| Compound | Space group | Case | Functional | Result | experiment |
|---|---|---|---|---|---|
| TiVC<sub>2</sub> | R-3m | - | DFT (PBEsol) | ω<sub>ln</sub> 40.8 meV; λ<sub>L</sub> (clean limit) 50 nm; clean-limit coherence length 166 nm; relative spread of the superconducting gap Δ<sub>k</sub> across the Fermi surface 65 %; electron–phonon coupling constant times mean square phonon energy 1255 meV² | - |
| KBaNiGa | Cmcm | - | r2SCAN meta-GGA | magnetic moment per atom 0.1 Bohr magnetons per atom | - |
| InI | Cmcm | - | optB86b-vdW | volumetric mass density 5.50 g/cm^3 | density 5310 kg/m³ |
| MgTi<sub>4</sub>C<sub>2</sub>Se | P-6m2 | - | r2SCAN meta-GGA | calculated VBM–CBM gap 0.0 eV | - |
| δ-K<sub>3</sub>AlF<sub>6</sub> | - | - | r2SCAN, of the electrons alone, at long wavelengths | index of refraction (n) 1.380; optical birefringence 0.000 | K3AlF6 (I41/a): refractive index 1.377 (at 589 nm) |
| K<sub>2</sub>RhC<sub>6</sub>Sb<sub>2</sub> | P-3m1 | - | r2SCAN meta-GGA | r2SCAN electron-phonon resistivity at 300 K in the lowest-resistivity direction 16.54 μΩ-cm; resistivity anisotropy ρ<sub>max</sub>/ρ<sub>min</sub> (r2SCAN) 95.24; phonon contribution to the resistivity at 77 K (Ziman formula, r2SCAN meta-GGA) 5.11 μΩ-cm; phonon-limited (1/ρ)(dρ/dT) at T = 300 K from r2SCAN 0.379 % per K; r2SCAN Drude scattering time τ at 300 K 16.0 fs; unscreened plasma frequency ω<sub>p</sub> from the r²SCAN functional 3.52 eV | - |
| Mg<sub>2</sub>AuSn<sub>2</sub> | P-4m2 | wavelength: 633, thickness: 10 | DFT (PBEsol) | lowest plasma energy ħω_p over all polarisations 5.67 eV; spectral reflectance at 633 nm 56 %; quasi-static Q<sub>LSPR</sub> (−ε<sub>1</sub>/ε<sub>2</sub>) at 633 nm 0.35; CIE 1976 lightness (L*) 79; a* (CIE 1976 L*a*b*) 3; CIELAB b* -5 | - |
| RbCdIn<sub>6</sub> | P4/mmm | - | r2SCAN+rVV10 | width of the photon-energy range with indefinite permittivity 0.00 eV; C*<sub>ab</sub> 2; CIE 1976 lightness (L*) 84; a* (CIE 1976 L*a*b*) 1; CIELAB b* 2; lowest plasma energy ħω_p over all polarisations 2.50 eV | - |
| KBr<sub>3</sub> | Pnnm | - | DD-r2SCANH with spin-orbit coupling | calculated VBM–CBM gap 4.3 eV | - |
| HfTiN2 | R-3m | - | r2SCAN meta-GGA | average volume per atom 11 Å³ per atom | - |
| NbSbO4 | Pnna | - | r2SCAN meta-GGA | calculated Kane energy at the minimum direct band gap 0.01 eV | - |
| KGaSnO<sub>4</sub> | Pna2<sub>1</sub> | - | r2SCAN meta-GGA | magnetic moment per atom 0.0 Bohr magnetons per atom | - |
| AcAgO2 | R-3m | - | r2SCAN+rVV10 | lowest optical phonon frequency 80 cm^-1; highest zone-centre phonon wavenumber with the longitudinal-optical (LO) correction 617 cm^-1; summed width of the hyperbolic frequency windows 265 cm^-1; ω<sub>min</sub> of the polar optical modes 80 cm^-1 | - |
| Na2CaRhSi | P4/nmm | - | r2SCAN meta-GGA | average volume per atom 27 Å³ per atom | - |
| ScGa<sub>3</sub>Al<sub>2</sub> | P-3m1 | - | r2SCAN, from the optical spectrum | Drude plasma energy ħω_p 4.35 eV | - |
| CaCuHg<sub>2</sub>In<sub>2</sub> | Pmma | - | r2SCAN meta-GGA | volumetric mass density 9.03 g/cm^3; formation energy with respect to competing phases 85 meV atom⁻¹; E<sub>coh</sub> per atom 2.18 eV per atom; Fermi-level density of states 0.30 per eV per atom | - |
| MgTi<sub>2</sub>O<sub>2</sub> | R-3m | - | r2SCAN meta-GGA | average volume per atom 11 Å³ per atom | - |
| BaPtF6 | R-3 | - | Slack's formula on r2SCAN's elastic constants | lattice thermal conductivity at 300 K from the Slack model 3.1 W/(m·K) | - |
| Na<sub>3</sub>Nb<sub>2</sub>O<sub>2</sub>(PO<sub>4</sub>)<sub>3</sub> | Cc | - | r2SCAN meta-GGA | volumetric mass density 3.35 g/cm^3; E<sub>coh</sub> per atom 5.58 eV per atom | - |
| Ba<sub>2</sub>NF | P-3m1 | temperature: 300 | self-consistent phonons (a learned potential corrected by PBEsol, on DFT's structure as the potential relaxed it when warm) | minimum static SCPH frequency in the superlattice at 300 K with a PBEsol-corrected potential 25 cm^-1; static frequency ω of the lowest-lying unit-cell-doubling phonon at T = 300 K by SCPH on a PBEsol-corrected potential 25 cm^-1; static frequency of the lowest zone-centre optic mode at 300 K from SCPH using a potential corrected to PBEsol 74 cm^-1; degree of anharmonicity σ at 300 K from SCPH, as relaxed with a machine-learning potential corrected to PBEsol 0.32; V<sub>atom</sub> (300 K, SCPH, PBEsol-corrected machine-learned force field) 21.97 Å³ per atom; vibrational free energy at 300 K (SCPH, PBEsol-corrected ML potential) -32.0 meV atom⁻¹ | - |
| NaLaCdO3 | Imm2 | - | r2SCAN meta-GGA | formation energy -2.3 eV per atom | - |
| SO<sub>2</sub> | Aea2 | - | the Bethe-Salpeter equation (on r2SCAN's bands) | total oscillator strength f<sub>tot</sub> of the first bright exciton 0.15 per nm³; exciton singlet–triplet splitting 1135.4 meV; BSE binding energy of the lowest singlet exciton 3.603 eV; energy separation from S<sub>1</sub> to the first bright excitonic state 0.000 meV | - |
| KCN | Pmmn | gap: G0W0 | the Bethe-Salpeter equation (on r2SCAN's bands) | BSE binding energy of the lowest singlet exciton 3.410 eV; energy separation from S<sub>1</sub> to the first bright excitonic state 0.000 meV; energy of the first non-dark singlet exciton relative to the lowest singlet 0.000 meV; total oscillator strength f<sub>tot</sub> of the first bright exciton 0.55 per nm³; oscillator strength f of the lowest-energy bright exciton, maximized over light polarization 1.6 per nm³; exciton singlet–triplet splitting 1369.0 meV | - |
| Zr6OsPb2 | Cmcm | - | r2SCAN meta-GGA | average volume per atom 22 Å³ per atom | - |